Computed values

Within DFT-r2SCAN, lanthanum gold germanide (La₆Au₅Ge) [#71] is found to have a nearest-neighbour bond length d(La–Au) of 3.17 Å and a nearest-neighbour bond length d(La–Ge) of 3.21 Å.
Within r2SCAN+U, YbCu3Fe4O12 [Im-3] is found to have a nearest-neighbour bond length d(Cu–O) of 1.86 Å, a nearest-neighbour bond length d(Fe–O) of 1.99 Å and a nearest-neighbour bond length d(Yb–O) of 2.57 Å.
C₁₉H₁₁Cl₂F₃N₄O [#9] was studied in r2SCAN+rVV10, where its nearest-neighbour bond length d(H–N) equals 1.02 Å, its nearest-neighbour bond length d(C–H) equals 1.07 Å, its nearest-neighbour bond length d(C–N) equals 1.16 Å, its nearest-neighbour bond length d(C–O) equals 1.22 Å, its nearest-neighbour bond length d(C–F) equals 1.34 Å and its N–N nearest-neighbor distance equals 1.35 Å.
NH4LuCl4 [C2/c] was studied in r2SCAN+rVV10, where its nearest-neighbour bond length d(N–H) equals 1.02 Å, its nearest-neighbour bond length d(H–Cl) equals 2.23 Å and its nearest-neighbour bond length d(Lu–Cl) equals 2.48 Å.